orthorhombic InAgSTe [I212121]; PBE0; computed maximum bandgap in the neighbourhood of the Fermi energy 1.777 eV; computed highest occupied to lowest unoccupied eigenvalue gap 1.777 eV
HfV2MoO10 [Pmn21]; r²SCAN0; computed maximum bandgap in the neighbourhood of the Fermi energy 4.566 eV; computed highest occupied to lowest unoccupied eigenvalue gap 4.566 eV
monoclinic TiLiP2O7 [P21], neutral vacancy on the O sublattice (V_{O}) (site 6 of 7), 44-atom supercell; MS-PBEl; computed maximum bandgap in the neighbourhood of the Fermi energy 2.796 eV; computed highest occupied to lowest unoccupied eigenvalue gap 0.999 eV
orthorhombic BiSbSe3 [Pmn21]; r²SCAN+rVV10; computed maximum bandgap in the neighbourhood of the Fermi energy 0.969 eV; computed highest occupied to lowest unoccupied eigenvalue gap 0.969 eV